{"compound": "AgTaP2", "space_group": "R-3m", "method": "PBE", "⟨vF⟩ [10⁵ m/s]": 3.967}
{"compound": "rocksalt YSb", "method": "PBEsol", "⟨vF⟩ [10⁵ m/s]": 7.353}
{"compound": "TaAs2", "space_group": "I4/mmm", "method": "PBE+D3(BJ)", "remark": "doubtful", "⟨vF⟩ [10⁵ m/s]": 8.995}
{"compound": "LiNi", "space_group": "Pm-3m", "method": "LAK", "⟨vF⟩ [10⁵ m/s]": 4.785}
{"compound": "AuSb2", "space_group": "Fm-3m", "system": "at the lattice parameters of AuGa2", "method": "PBEsol", "remark": "doubtful", "⟨vF⟩ [10⁵ m/s]": 9.914}
{"compound": "Zn2CdPb", "space_group": "F-43m", "method": "PBE+D3(BJ)", "⟨vF⟩ [10⁵ m/s]": 10.15}
{"compound": "NiAg", "space_group": "P-6m2", "method": "LDA", "⟨vF⟩ [10⁵ m/s]": 3.051, "maximum spin magnetic moment on a single atom [μB]": 0.203}
{"compound": "LiIn3", "space_group": "Pm-3m", "method": "LDA", "remark": "doubtful", "⟨vF⟩ [10⁵ m/s]": 12.02}
{"compound": "CuInO2", "space_group": "P4mm", "method": "PBE+D3(BJ)", "remark": "doubtful", "⟨vF⟩ [10⁵ m/s]": 5.665}
{"compound": "cubic ReO3", "method": "BLYP+U", "⟨vF⟩ [10⁵ m/s]": 7.966}
{"compound": "PbSnAs2", "space_group": "P-6m2", "method": "WC", "⟨vF⟩ [10⁵ m/s]": 7.229}
{"compound": "Au2AgSn", "space_group": "P-6m2", "method": "PBEsol", "remark": "doubtful", "⟨vF⟩ [10⁵ m/s]": 7.576}